DFT results

gas-phase dissociative electron attachment e⁻ + Hf(NH2)(NMe2)3 → Hf(NH2)(NMe2)2⁻ + NMe2 | ωB97M-V//ωB97X-D3(BJ) (remark: not checked against measurements) | thermochemical reaction threshold ΔE(0 K) 3.94 eV
BuNH2 adsorbed on bare Cu2O(111), adsorbed without dissociation, 0.81/nm² | r2SCAN+rVV10 | minimum N-Cu distance between adsorbate N and surface Cu 1.92 Å | maximum change in C–N bond length upon adsorption 0.028 Å | largest-magnitude change in C-C bond length on adsorption (signed) -0.013 Å
TiCl4 adsorbed on bare rutile TiO2(110), coverage 0.87 per nm², intact | RPBE-D3//r2SCAN+rVV10 (remark: not checked against measurements; depends on the slab's thickness; at best metastable, as a reacted form is lower in r2SCAN+rVV10) | electronic adsorption energy ΔE_ads, exothermic negative -0.66 eV
wurtzite-type AlN with zinc substituted on 8.33% and zirconium on 8.33% of the cation sites, zero stress, single Al40Zn4Zr4N48 SQS, homogeneous polarization switching via the nonpolar h-BN-like phase | DFT-PBEsol (remark: not checked against measurements) | polarization switching barrier 155.4 meV per formula unit | energy of the switched state relative to the initial state, with the dopant sites unchanged 0.6 meV per formula unit | half of the polarisation reversal 2P_s along the c-axis 123.8 μC/cm2
one Mo atom on a free-standing trigonal-prismatic (1H) WS2 monolayer lacking one S atom in the upper face and the S atom directly beneath it, adsorption minimum, periodically repeated 79-atom sheet | r2SCAN+rVV10 | highest occupied level relative to vacuum on the atom side -5.13 eV | ε_LUMO relative to E_vac on the atom's side -4.35 eV
HfZrO4 (Pc), C substituting for O, polar orthorhombic polymorph, (001) planes occupied alternately by hafnium and zirconium, net charge +3, electron spin 1/2, at the oxygen position averaging 2.19 Å from 2 Hf and 2 Zr, symmetry close to C1 | PBEsol on HSE06 geometries | spin population summed over all C atoms 0.51 electrons | spin population summed over all Hf atoms 0.10 electrons | spin population summed over all O atoms 0.29 electrons | spin population summed over all Zr atoms 0.11 electrons
dissociative attachment process e + Co(O)H → H + CoO⁻ in the gas phase | r2SCAN-D4//ωB97X-D3(BJ) (remark: not checked against measurements; a ground state's spin is unsure) | thermochemical reaction threshold ΔE(0 K) 0.96 eV
α-cristobalite SiO2(101) with 4.9 single silanols per nm², C atom (in C8H26N4Zr; bonded to 3 H and N; one of 8 alike) of reacted Zr(NMe2)4 (turned into C8H26N4Zr (with H2 from the slab, on O)), coverage 0.61 per nm² | HSE06 ΔSCF on r2SCAN+rVV10 geometries (remark: its lab check passed, but had no case like this; other products may be lower) | binding energy E_b of the carbon 1s level with respect to the vacuum level of the surface without adsorbates (calibrated to one measured line) 291.39 eV
the gas-phase ion-pair formation e⁻ + BCl2(NSi2H6) → BCl2⁺ + NSi2H6⁻ + e⁻ | r2SCAN-D4//ωB97X-D3(BJ) (remark: not checked against measurements) | thermochemical reaction threshold ΔE(0 K) 10.04 eV
[Al(H2O)6]³⁺(aq) + H2P2O7²⁻(aq) ⇌ [Al(H2P2O7)(H2O)5]⁺(aq) + H2O, ligand, in any protonation state: pyrophosphate | PBE0-D3(BJ)/SMD//B3LYP-D4 with 12 explicit outer waters (remark: the same calculation in ωB97M-V/SMD missed its lab check; the method's mean absolute error on like measurements is 2.2 log units) | log10 of the complex formation constant at 25 °C 3.8
amorphous Si2N2O with 1.7 NH2, 3.4 OH and 3.4 NH per nm², reaction N-H* + SiCl4 → N-SiCl3* + HCl, 1.18 nm² cell | optB88-vdW//r2SCAN+rVV10 (remark: r2SCAN+rVV10 missed its lab check on barriers; its edge-sharing tetrahedra may be unusually reactive; one patch of a glass that a learned potential made; the slab has a lower form) | transition-state energy relative to the adsorbed state 0.54 eV | E_TS relative to the separated reactants -0.02 eV
SiH2OC(CF3)(CHC(CF3)(O))* → SiHOC(CF3)(CHC(CF3)(O))* + H* on Cu(111) | r2SCAN+rVV10//rev-vdW-DF2 (remark: the same calculation in rev-vdW-DF2 missed its lab check) | E_a from the adsorbed reactant 0.15 eV
dissociative electron capture by gaseous CH3CF2CH3 to form the CH3CF2⁻ anion and neutral CH3, parent molecule: 2,2-difluoropropane | B2GP-PLYP-D3(BJ)//ωB97X-D3(BJ) (remark: not checked against measurements) | thermochemical reaction threshold ΔE(0 K) 3.35 eV
isolated neutral S–Co atom pair, pair energy minus the sum of the isolated-atom energies, lowest state found | scalar-relativistic Hartree-Fock (remark: not checked against measurements) | pair interaction energy at an interatomic distance of 0.2 Å 8247.1 eV | pair interaction energy at an interatomic distance of 0.25 Å 5191.9 eV | pair interaction energy at an interatomic distance of 0.3 Å 3393.0 eV | pair interaction energy at an interatomic distance of 0.35 Å 2298.3 eV | pair interaction energy at an interatomic distance of 0.4 Å 1597.4 eV | pair interaction energy at an interatomic distance of 0.45 Å 1140.8 eV
gas-phase dissociative electron attachment e⁻ + Ru(PhEt)(dmbd) → Ru(PhEt)⁻ + dmbd, PhEt: ethylbenzene, dmbd: 2,3-dimethylbutadiene | PBE0-D3(BJ)//ωB97X-D3(BJ) (remark: not checked against measurements) | thermochemical reaction threshold ΔE(0 K) 3.20 eV
polar orthorhombic Hf0.5Zr0.5O2 with Si substituting for 6.25% of the cations, lattice-matched to the polar phase's (111) plane under -1% biaxial strain, own minimum-energy orientation, cation disorder from a single Hf15Zr15Si2O64 SQS | DFT (r2SCAN) (remark: not checked against measurements) | energy difference from the polar Pca2_1 film, E − E_film(Pca2_1) 0.0 meV per formula unit
wurtzite-type GaN with zinc substituted on 8.33% and titanium on 8.33% of the cation sites, (0001) film, +2% biaxial strain, one Ga40Zn4Ti4N48 SQS, single-domain | DFT (LDA) (remark: the same calculation in r2SCAN+rVV10 missed its lab check) | effective d33 of a film clamped by its substrate, along the film normal 4.05 pm/V
the gas-phase ion-pair formation e⁻ + ZrCl3I → ZrCl2I⁺ + Cl⁻ + e⁻ | PBE0-D3(BJ)//ωB97X-D3(BJ) (remark: not checked against measurements) | thermochemical reaction threshold ΔE(0 K) 8.98 eV
the reaction HCOOH* → CHOH* + O* on Ru(10-11) | RPBE//rev-vdW-DF2 (remark: not checked against measurements) | reaction energy relative to isolated adsorbed species, without coadsorbate interactions -0.75 eV
monoclinic Ga2O3, vacant Ga site, charge +2, spin 3/2, on the Ga site with 4 O at a mean 1.84 Å, about C1 symmetry, nucleus: Ga with 6 O at 1.92 to 2.09 Å, 2.0 Å from the atom with the most spin | PBEsol on HSE06 geometries (remark: a lower, rearranged state exists; the state is in doubt; the ground state is unsure; the isotropic part lacks core polarization) | Fermi contact term for ⁶⁹Ga -29.2 MHz | ⁶⁹Ga anisotropic hyperfine parameter b (A∥ = a + 2b) -0.20 MHz
diamond cubic Si (Fd-3m), interstitial Hf, charge 0, spin 1, about C3v symmetry, nucleus: Si with 4 Si at 2.33 to 2.48 Å and 1 Hf at 2.82 Å, 2.82 Å from the atom with the most spin, mean of 3 alike | PBEsol on HSE06 geometries (remark: the ground state is unsure; sensitive to the k-mesh; the isotropic part lacks core polarization) | isotropic ²⁹Si hyperfine parameter A_iso 0.96 MHz | anisotropic ²⁹Si hyperfine constant b (A∥ = a + 2b) -1.51 MHz
isolated Mo adatom on a pseudomorphic Ir monolayer on Rh(111) | transition-state theory on RPBE with PBEsol's prefactor (remark: not checked against measurements; the added element's arrangement is assumed) | rate constant k_hop(25 °C) per path, easiest direction 6200 s⁻¹ | rate constant k_hop(100 °C) per path, easiest direction 360000 s⁻¹ | rate constant k_hop(250 °C) per path, easiest direction 3.7e+07 s⁻¹ | rate constant k_hop(400 °C) per path, easiest direction 4.8e+08 s⁻¹
one Mo atom on a freestanding ML h-BN membrane with a double-vacancy (DV) defect, at the top of the penetration barrier | r2SCAN+rVV10 | distortion energy of the sheet 1.38 eV
gaseous RuO2Br⁺, triplet, cation of: bromodioxoruthenium | ωB97X-D3(BJ) (remark: a ground state's spin is unsure) | charge on the Ru atom from Hirshfeld population analysis (HPA) 1.00 e | net charge on each O atom from Hirshfeld population analysis -0.12 e | charge on the Br atom from Hirshfeld population analysis (HPA) 0.24 e | Hirshfeld ρ_s(Ru) 1.15 | Hirshfeld spin population per O atom 0.18 | Hirshfeld ρ_s(Br) 0.49